Calculated properties

When orthorhombic Y$_4$CuV$_3$O$_{16}$ (C222) is calculated with r2SCAN+U (remark: the magnetic order is undecided), the highest magnetic moment on any atom is 1.12 μ_B, the magnetization is 0.14 T, the magnitude of the spin polarisation P at the Fermi energy is 100 % and the min(E$_{non}$-FM) − E$_{FM}$ is 0.0 meV per magnetic atom.

When hexagonal KNiV$_3$O$_9$ (P-6c2) is calculated with PBEsol, the highest magnetic moment on any atom is 1.43 μ_B, the magnetization is 0.00 T and the min(E$_{non}$-FM) − E$_{FM}$ is -2 meV per magnetic atom.

When cubic MnAs$_2$ (Pa-3) is calculated with r2SCAN, the highest magnetic moment on any atom is 3.34 μ_B, the magnetization is 0.63 T, the magnitude of the spin polarisation P at the Fermi energy is 72 % and the min(E$_{non}$-FM) − E$_{FM}$ is 30 meV per magnetic atom.

When tetragonal YCoSi (P4/nmm) is calculated with r2SCAN, the highest magnetic moment on any atom is 0.93 μ_B, the magnetization is 0.00 T, the magnitude of the spin polarisation P at the Fermi energy is 0.00 % and the min(E$_{non}$-FM) − E$_{FM}$ is -17 meV per magnetic atom.

When triclinic Ba$_8$Co$_5$Ge$_7$O$_{28}$ (P1) is calculated with r2SCAN+U (remark: the magnetic order is undecided), the highest magnetic moment on any atom is 2.79 μ_B, the magnetization is 0.04 T and the min(E$_{non}$-FM) − E$_{FM}$ is -27 meV per magnetic atom.

We ran r2SCAN on orthorhombic Ni$_2$HfRe$_3$O$_{12}$ (Cmmm) and found that its highest magnetic moment on any atom is 1.55 μ_B, its magnetization is 0.06 T, its magnitude of the spin polarisation P at the Fermi energy is 100 % and its min(E$_{non}$-FM) − E$_{FM}$ is -102 meV per magnetic atom.

When ScGe2VSe6 (F222) is calculated with r2SCAN+rVV10, the highest magnetic moment on any atom is 1.68 μ_B, the magnetization is 0.00 T, the magnitude of the spin polarisation P at the Fermi energy is 0.00 % and the min(E$_{non}$-FM) − E$_{FM}$ is -27.5 meV per magnetic atom.

We ran r2SCAN on orthorhombic Mn$_6$Co$_5$Ga (Cmmm) and found that its highest magnetic moment on any atom is 3.30 μ_B, its magnetization is 2.15 T, its magnitude of the spin polarisation P at the Fermi energy is 48 % and its min(E$_{non}$-FM) − E$_{FM}$ is 71 meV per magnetic atom.

We ran r2SCAN on Mn3GaB (Pm-3m) and found that its highest magnetic moment on any atom is 3.06 μ_B, its magnetization is 1.71 T, its magnitude of the spin polarisation P at the Fermi energy is 16 % and its min(E$_{non}$-FM) − E$_{FM}$ is 53.1 meV per magnetic atom.

When tetragonal PbMo$_6$O$_{12}$ (I4/m) is calculated with HSE06, the highest magnetic moment on any atom is 0.68 μ_B, the magnetization is 0.00 T and the min(E$_{non}$-FM) − E$_{FM}$ is -4 meV per magnetic atom.

When tetragonal SrLaCoRuSi$_2$ (P-4m2) is calculated with r2SCAN (remark: the magnetic order is undecided), the highest magnetic moment on any atom is 0.07 μ_B, the magnetization is 0.02 T, the magnitude of the spin polarisation P at the Fermi energy is 15 % and the min(E$_{non}$-FM) − E$_{FM}$ is 2.5 meV per magnetic atom.

When rhombohedral Ti$_3$Cr$_2$Tc$_2$ (R-3m) is calculated with r2SCAN, the highest magnetic moment on any atom is 2.54 μ_B, the magnetization is 0.00 T, the magnitude of the spin polarisation P at the Fermi energy is 0.00 % and the min(E$_{non}$-FM) − E$_{FM}$ is -203 meV per magnetic atom.